[r²SCAN+rVV10] Sn(NMe2)4 adsorbed on amorphous SiO2 with 4.1 OH per nm², coverage 0.69 per nm², intact (remark: this method missed its lab check; one small patch, and a learned potential made the glass; the surface is metastable, as it has a lower form; at best metastable, as a reacted form is lower in r2SCAN+rVV10): adsorption energy (negative if bound) = -1.61 eV